1. an N vacancy near the interface of Si3N4 on Si(001), 2.1 Å into the amorphous Si3N4 from interface 1, total charge +2, reaction: H in the N vacancy → the vacancy + H on a nearby anion: HISS + transition-state theory with a kT/h prefactor (remark: one path at one site in one model; more than one step, with one saddle converged; the products have a lower arrangement; not checked against measurements) log10 of the backward rate constant in s⁻¹, including ZPE correction, at 125 °C 2.4, log10 of the backward rate constant in s⁻¹, including ZPE correction, at 400 °C 6.9
2. bare (110)-oriented molybdenum surface, ordered monolayer of the sulfonic acid C8H18O3S (R-SO3H → RSO3* + ½ H2, R = octyl), 4.77 molecules/nm², 1 per cell: rev-vdW-DF2 (remark: this kind of calculation missed its lab check; such tilts were far too large) inclination of the molecular tails to the surface normal 35 °
3. fcc iridium (space group No. 225), substitutional Nb dopant: DFT (PBEsol) (remark: this method missed its lab check) ΔE^f (hydrostatic, ΔV/V_0 = -1.5%) 94 meV, ΔE^f (hydrostatic, ΔV/V_0 = +1.5%) -93 meV, formation energy relative to the unstrained crystal at -2% biaxial strain in the (111) plane 192 meV, formation energy relative to the unstrained crystal at +2% biaxial strain in the (111) plane -180 meV, strain-induced shift in formation energy, uniaxial stress along [100], ε = -1% 26 meV, strain-induced shift in formation energy, uniaxial stress along [100], ε = +1% -28 meV
4. beta-carborundum, Li atom occupying a Si lattice site, uncharged, 3 unpaired e⁻: DFT (PBEsol) (remark: from a small supercell, whose images affect the defect strongly) on-site force constant of Li along the softest direction 4.9 eV/Å², intermediate principal on-site spring constant k_mid of lithium 5.2 eV/Å², largest eigenvalue of the on-site force-constant matrix of Li 5.2 eV/Å²
5. rutile germanium(IV) oxide, vacant Ge site next to an interstitial H atom, charge -2, spin 1/2, about Cs symmetry, nucleus: Ge with 6 O at 1.76 to 1.97 Å, 1.91 Å from the atom with the most spin: PBEsol on HSE06 geometries nuclear quadrupole coupling constant C_Q of ⁷³Ge 23.8 MHz, spin density integrated over the atom's Voronoi cell -0.007 electrons
6. native oxide of molybdenum, modeled as amorphous MoO3 with 4.1 OH per nm², inhibitor layer of trimethoxy(propyl)silane (bound by Si(nPr)(OMe)3 → SiC5H13O2* + CH3O*), A = 1.46 nm², θ = 0.7 molecules nm⁻²: r2SCAN+rVV10 (remark: one patch of a glass that a learned potential made; the reference surface relaxed to a lower form) energy of the highest occupied electronic state of the slab with respect to the vacuum level -7.11 eV, slab CBM vs. vacuum -5.36 eV
7. amorphous InGaZnO4, O atom (bonded to 1 In, 1 Ga and 2 Zn; to 1 Ga and 2 Zn without the defect; 1.94 Å from the defect) at an O vacancy (charge +2; the missing O was bonded to 2 In and 1 Zn; nearest metals Zn at 2.0 Å, In at 2.1 Å, In at 2.3 Å, Zn at 2.7 Å and Zn at 3.1 Å): HSE06 on r2SCAN geometries (remark: such values missed their lab check; a learned potential made the glass) ¹⁷O QCC (C_Q) -2.26 MHz
8. otherwise H-covered Si(110), band of the Si-Cl stretch of Cl bonded to Si (mixed with the motion of the slab's own bonds; one mode per cell) at the reacting site before the step Cl* + H* → HCl(g) (at two bonded surface atoms (Si-Cl and Si-H)), 1.3 nm² cell: r2SCAN+rVV10 mean bond distance of the stretching bonds 2.090 Å, Cartesian harmonic force constant k coupling the two atoms along their bond 12.7 eV/Å², assigned motion's contribution to the vibrational band 79 %